Computed values

aqueous-phase scission of the gallium–arsenic bond in Ga(OH)₂(H₂O)-AsH₂ (a molecular model for GaAs) by HF (3 further explicit waters, etchant at 1 mol/L, a path on which the metal first binds the new group) was studied in ωB97M-V/C-PCM//B3LYP-D4 (remark: this method missed its lab check; includes the metal's uptake of water; the metal may hold too few waters), where its Gibbs free energy of the reactant complex relative to the separated reactants at 25 °C equals -6.6 kJ/mol, its free energy of the Ga–F bond-forming transition state TS1 relative to the isolated reactants at 25 °C equals 19.0 kJ/mol, its ΔG of the first intermediate (bond unbroken, new non-aqua ligand on the metal) vs. separated reactants at 25 °C equals -38.5 kJ/mol, its ΔG of TS2 vs. separated reactants (H transfer, 25 °C) equals 55.0 kJ/mol, its Gibbs free energy of the second intermediate (bond intact, new non-water ligand on the metal) relative to the separated reactants at 25 °C equals 2.3 kJ/mol and its TS3 free energy vs. free reactants (Ga-As bond rupture, 25 °C) equals 0.7 kJ/mol.
The reaction O-H* + Ru(EtCp)(NC4H4) → O-Ru(EtCp)* + pyrrole (Ru(EtCp)(NC4H4) = (ethylcyclopentadienyl)(pyrrolyl)ruthenium) on a-HfO₂ with a surface OH coverage of 6.7 per nm² (1.19 nm² cell) was studied in r2SCAN+rVV10 (remark: not checked against measurements; one patch of a glass that a learned potential made), where its ΔEr for forming the adsorbed products from the non-interacting reactants equals -0.24 eV, its reaction energy including product desorption, relative to the separated reactants equals 0.43 eV, its net reaction energy with reactants and products at infinite separation and the surface annealed equals 0.24 eV and its energy cost of desorbing the volatile by-product equals 0.67 eV.
A Si atom (bonded to 2 O at 1.60 to 1.61 Å and 2 N at 1.73 to 1.86 Å; 2.2 Å from the defect's centre; 2.0 Å into the amorphous Si4O5N2 from the interface) at interstitial H (charge +1; at the interface) in a stack of Si₄O₅N₂ on (001) silicon was studied in PBEsol ΔSCF on HSE06 geometries (remark: atoms' shifts narrowly missed their lab check; one small model of the interface; the frozen core made Si's shifts 12% too large in test molecules; includes this model's interface dipole), where its Si 2p core-level binding-energy shift ΔEB from the average peak position inside the pristine silicon equals 4.04 eV, its initial-state term of the Si 2p XPS chemical shift, measured from the mean peak position within the Si layer of the defect-free model equals 2.48 eV and its Si 2p final-state shift, referenced to the mean peak position in the interior of the pristine Si equals 1.56 eV.
Within DFT-r2SCAN, Al substituting for Si at the Σ9 (221)[1-10] symmetric tilt grain boundary in fluorite CoSi2 (substituting for Si 2.7 Å from the boundary plane, one solute atom per 1.27 nm²) (remark: not checked against measurements) is found to have a solute segregation energy, referenced to a substitutional site in bulk CoSi₂ (negative values favour segregation) of -0.10 eV.
Within harmonic transition-state theory on RPBE//rev-vdW-DF2, SiBrCl₃_ads → SiCl₃_ads + Br_ads on silicon-terminated tetragonal WSi₂(112) (remark: the reactant is unbound in this method, so this means little) is found to have a log₁₀ of the forward rate constant kf (s⁻¹) at 200 °C of 5.8, a log₁₀ of the forward rate constant kf (s⁻¹) at 300 °C of 7.0 and a log₁₀ of the forward rate constant kf (s⁻¹) at 400 °C of 7.8.
The reaction CF3C2H4SH → C3H4F3S* + H* (by S-H scission, on the surface's metal atoms) on TiN (100), bare (1.16 nm² cell) was studied in r2SCAN+rVV10 (remark: a structure isn't fully relaxed), where its dTS(S–H) of the bond cleaved in the reaction equals 1.76 angstrom, its lower limit of the transition-state imaginary frequency equals 1015 1/cm and its zero-point energy difference between the transition state and the separated reactants equals -0.13 eV.
the Al_Ti substitutional defect in the TiN(001)/m-ZrO₂(010)/TiN(001) heterostructure (in the electrode's outer plane at interface 1, at a site bonded to 5 N + 1 O, 9.2×10¹³ per cm²) was studied in DFT-HSE06 (remark: one site in one model; only its sign was checked against measurements), where its electron Schottky barrier shift (positive if the effective work function rises) equals 0.01 eV.
Within optB88-vdW//r2SCAN+rVV10, the reaction Mo(PhEt)2 → C16H19Mo* + H* (by C-H scission; Mo(PhEt)2 = bis(ethylbenzene)molybdenum) at a full inhibitor layer of acetylacetone (enol) (bound by Hacac → C5H7O2* + ½ H2; 2.7 per nm²) on clean W(110) (1.48 nm² cell) (remark: not checked against measurements; an unconfirmed saddle) is found to have a TS energy relative to separated reactants of 0.95 eV, an activation barrier relative to the adsorbed state of 1.89 eV and a change in transition-state energy due to the inhibitor (inhibited − uninhibited, most favorable site on each) of 3.84 eV.
Within r2SCAN+rVV10, Er-doped polar orthorhombic ZrO₂ (Pca2₁) with Er on 18.8% of cation sites and charge-compensating vacancies on 4.69% of O sites (stress-free, one quasi-random Zr26Er6O61 cell) (remark: the polar phase is strongly distorted; a more distorted form of the stress-free polar phase is lower) is found to have a mean BEC of Er of 3.90 e, a mean BEC of Zr of 5.29 e and a mean BEC of O of -2.64 e.
An H on metal at an O vacancy holding one H (charge +1) in amorphous 3:1:2 indium-gallium-zinc oxide was studied in DFT-r2SCAN (remark: such values missed their lab check, which had only other elements; a learned potential made the glass; some sites aren't minima in HSE06; some sites include a lasting rearrangement of the glass), where its size of the quadrupole coupling C_Q of ²H (mean over the 7 sites where it's bonded to 1 In and 1 Zn) equals 0.049 MHz.
gaseous GaCl(OH2) (name: aquachlorogallium) was studied in ωB97M-V without VV10//ωB97X-D3(BJ) (remark: not checked against measurements), where its static electronic polarizability (αxx + αyy + αzz)/3 equals 8.79 Å3.
The etch step CF4(g) → CF3 (on 1 O) + F (on 2 Zn) (CF4 breaking its C-F bond) on bare wurtzite ZnO(10-10) (1.34 nm² cell) was studied in r2SCAN+rVV10, where its scissile F–C bond length in the transition structure equals 1.81 angstrom and its TS imaginary frequency (lower bound) equals 319 1/cm.